Computed values

Calculations on the etch step (*O)SiF3 + HF(g) → *OH + SiF4(g) (HF breaking the last Si-O back bond; once the site has reacted with 2 HF) on OH-terminated α-cristobalite SiO2(101) (4.9 single silanols/nm²) (1.63 nm² supercell) with transition-state theory on ωB97M-V//r2SCAN+rVV10 (remark: r2SCAN+rVV10 missed its lab check on barriers) yield a log10 of the rate per empty site in s⁻¹ for gas-phase reactant at 1 Torr crossing the barrier at 25 °C of -9.3, a log10 of the rate per empty site in s⁻¹ for gas-phase reactant at 1 Torr crossing the barrier at 250 °C of -4.5, a log10 of the rate per empty site in s⁻¹ for gas-phase reactant at 1 Torr crossing the barrier at 600 °C of -1.8, a log10 k (k in s⁻¹) at 25 °C, starting from the adsorbed state of -8.7, a log10 k (k in s⁻¹) at 250 °C, starting from the adsorbed state of 0.3 and a log10 k (k in s⁻¹) at 600 °C, starting from the adsorbed state of 5.1.
With transition-state theory on rev-vdW-DF2//r2SCAN+rVV10, we obtain for the reaction Si3H8(g) + H* → SiH3* + Si2H6(g) (exchange with a surface group; the molecule's Si atom gives one of its own H atoms to the leaving group, and takes the surface's) at a surface Si atom on Si(001)-(2×1)-H surface (2.36 nm² supercell) (remark: not checked against measurements) a base-10 logarithm of the per-site rate (s⁻¹, per free site) of barrier crossing from the gas at 1 Torr and 400 °C of -9.1, a base-10 logarithm of the per-site rate (s⁻¹, per free site) of barrier crossing from the gas at 1 Torr and 600 °C of -6.7, a base-10 logarithm of the per-site rate (s⁻¹, per free site) of barrier crossing from the gas at 1 Torr and 800 °C of -5.2, a base-10 logarithm of the per-site rate (s⁻¹, per free site) of barrier crossing from the gas at 1 Torr and 1000 °C of -4.1, a log10 k (s⁻¹) for barrier crossing from the adsorbed state, 400 °C of -0.2 and a log10 k (s⁻¹) for barrier crossing from the adsorbed state, 600 °C of 2.8.